DFT results

Formula; Symmetry; System; Method; Remark; Mean electron effective mass [electron masses]
orthorhombic In2VPO8; Amm2; +2.4% biaxial strain in the (001) plane; GGA-PBEsol; -; 0.53
monoclinic TaVSe5; Pm; -; r2SCAN+rVV10; doubtful: the k-points may have missed a band edge, or a crossing of bands; 1.38